Simulation summary

r2SCAN meta-GGA predicts that F on O's site in amorphous In-Ga-Zn oxide (In:Ga:Zn = 10:1:1) (remark: a learned potential made the glass; not checked against measurements) has a standard deviation across sites of the reaction energy ΔE for V_O (q = +2) + ½F₂ → filled vacancy (q = +1) at EF = E_CBM of 0.40 eV.

HSE06 hybrid DFT predicts that substitutional F on the O site in amorphous In-Ga-O (In:Ga = 3:1) (remark: a learned potential made the glass; not checked against measurements) has a standard deviation across sites of the reaction energy ΔE for V_O (q = +2) + ½F₂ → filled vacancy (q = +1) at EF = E_CBM of 0.43 eV.

HSE06 (relaxed in HSE06) gives F on O's site in amorphous In-Zn oxide (In:Zn = 1:3) (remark: a learned potential made the glass; not checked against measurements; the sites that gave a value needn't be typical) a standard deviation across sites of the reaction energy ΔE for V_O (q = 0) + ½F₂ → filled vacancy (q = +1) at EF = E_CBM of 0.35 eV and a standard deviation across sites of the reaction energy ΔE for V_O (q = +2) + ½F₂ → filled vacancy (q = +1) at EF = E_CBM of 0.42 eV.

HSE06 hybrid DFT predicts that the O-site Cl dopant in amorphous InGaZnO (In/Ga/Zn = 4/2/3) (remark: a learned potential made the glass; not checked against measurements) has a standard deviation across sites of the reaction energy ΔE for V_O (q = 0) + ½Cl₂ → filled vacancy (q = +1) at EF = E_CBM of 0.20 eV and a standard deviation across sites of the reaction energy ΔE for V_O (q = +2) + ½Cl₂ → filled vacancy (q = +1) at EF = E_CBM of 0.39 eV.

HSE06 (relaxed in HSE06) predicts that F on O's site in amorphous In-Ga-Zn oxide (In:Ga:Zn = 1:1:4) (remark: a learned potential made the glass; not checked against measurements; the sites that gave a value needn't be typical) has a standard deviation across sites of the reaction energy ΔE for V_O (q = 0) + ½F₂ → filled vacancy (q = +1) at EF = E_CBM of 0.30 eV and a standard deviation across sites of the reaction energy ΔE for V_O (q = +2) + ½F₂ → filled vacancy (q = +1) at EF = E_CBM of 0.17 eV.

DD-PBE0 gives N on O's site in amorphous In-Ga-Zn oxide (In:Ga:Zn = 3:2:1) (remark: a learned potential made the glass; not checked against measurements, and a related check on crystals missed) a standard deviation across sites of the reaction energy ΔE for V_O (q = 0) + ½N₂ → filled vacancy (q = -1) at EF = E_CBM of 0.49 eV and a standard deviation across sites of the reaction energy ΔE for V_O (q = +2) + ½N₂ → filled vacancy (q = -1) at EF = E_CBM of 0.65 eV.

r2SCAN meta-GGA gives the O-site N dopant in amorphous InGaZnO (In/Ga/Zn = 3/1/1) (remark: a learned potential made the glass; not checked against measurements, and a related check on crystals missed; the sites that gave a value needn't be typical) a standard deviation across sites of the reaction energy ΔE for V_O (q = +2) + ½N₂ → filled vacancy (q = -1) at EF = E_CBM of 0.91 eV.

HISS predicts that the O-site F dopant in amorphous InGaZnO (In/Ga/Zn = 2/1/3) (remark: a learned potential made the glass; not checked against measurements; the sites that gave a value needn't be typical) has a standard deviation across sites of the reaction energy ΔE for V_O (q = +2) + ½F₂ → filled vacancy (q = +1) at EF = E_CBM of 0.47 eV.

HSE06 hybrid DFT gives the N_O defect in melt-quenched amorphous InGaZnO₄ (quench rate: 3 K/ps) (remark: a learned potential made the glass; not checked against measurements, and a related check on crystals missed) a standard deviation across sites of the reaction energy ΔE for V_O (q = 0) + ½N₂ → filled vacancy (q = -1) at EF = E_CBM of 0.51 eV and a standard deviation across sites of the reaction energy ΔE for V_O (q = +2) + ½N₂ → filled vacancy (q = -1) at EF = E_CBM of 1.10 eV.

r2SCAN meta-GGA gives substitutional F on the O site in amorphous In-Ga-O (In:Ga = 2:1) (remark: a learned potential made the glass; not checked against measurements; the sites that gave a value needn't be typical) a standard deviation across sites of the reaction energy ΔE for V_O (q = 0) + ½F₂ → filled vacancy (q = +1) at EF = E_CBM of 0.27 eV and a standard deviation across sites of the reaction energy ΔE for V_O (q = +2) + ½F₂ → filled vacancy (q = +1) at EF = E_CBM of 0.42 eV.

DD-PBE0 gives the O-site N dopant in amorphous InGaZnO (In/Ga/Zn = 1/3/2) (remark: a learned potential made the glass; not checked against measurements, and a related check on crystals missed) a standard deviation across sites of the reaction energy ΔE for V_O (q = 0) + ½N₂ → filled vacancy (q = -1) at EF = E_CBM of 0.59 eV and a standard deviation across sites of the reaction energy ΔE for V_O (q = +2) + ½N₂ → filled vacancy (q = -1) at EF = E_CBM of 0.60 eV.

r2SCAN meta-GGA predicts that the O-site F dopant in amorphous InGaZnO (In/Ga/Zn = 2/3/1) (remark: a learned potential made the glass; not checked against measurements) has a standard deviation across sites of the reaction energy ΔE for V_O (q = 0) + ½F₂ → filled vacancy (q = +1) at EF = E_CBM of 0.46 eV and a standard deviation across sites of the reaction energy ΔE for V_O (q = +2) + ½F₂ → filled vacancy (q = +1) at EF = E_CBM of 0.48 eV.